compound  symmetry  case  method  electron effective mass m* [mₑ]
Al2PAs  R3m  -1.5% [0001] uniaxial strain  PBE  0.33